AlInSSe (C2/c)
functional: DFT-r2SCAN
volume: 27.4 Å3/atom

Al4F24InNa3Rb8 (Pm-3m)
functional: DFT-r2SCAN
shear elastic modulus: 22 GPa
Young modulus: 57 GPa

Co3GaSc2 (P-3m1), (10-12) face
functional: RPBE
remark: on (10−12)
DFT-RPBE N2 dissociation barrier starting from the gas-phase molecule: 0.00 eV

AlBO4Rb2 (F-43m), (110) face
functional: DFT-r2SCAN
ionization energy: 3.31 eV

Mg3Nb2O8 (C2/m), (010) face
functional: DFT-r2SCAN
adsorption energy (E_ads) of H2O: -1.27 eV

CaO3V (R-3c)
functional: DFT-PBEsol
volume: 10.5 Å3/atom

copper metasilicate (C2/m)
functional: r2SCAN+U+rVV10
magnetization M: 0.05 μ_B/atom

PdRu8Sb8Zn7 (Fm-3m), (111) face
functional: r2SCAN+rVV10
γ_surf: 1.61 J m-2